DFT results

## NaAgF2 (R-3m)
PBEsol results
modulus of rigidity (Hill average): 8.25 GPa
E_VRH: 23.12 GPa
second-order elastic constant C11: 41.76 GPa
second-order elastic constant C12: 21.85 GPa
second-order elastic constant C13: 33.95 GPa